near-interface oxygen vacancy in the Al2O3/In-terminated InP(001) stack, 0.1 Å into the amorphous Al2O3 from interface 1, the upper cation-terminated (001) face of InP against Al2O3; HISS (remark: one site in one model; shallow levels aren't counted; includes a wider rearrangement of the stack; a lower structure may be missing); stable charge state at the VBM of InP 2 e; stable charge state at the CBM of InP 0.00 e